Simulation summary

According to r2SCAN+rVV10, 1L-HfS3/1L-InSe has an interfacial binding energy (Eb) of 14.10 meV/Å², an interlayer distance d of 3.426 Å and an interfacial dipole of -0.026 eV.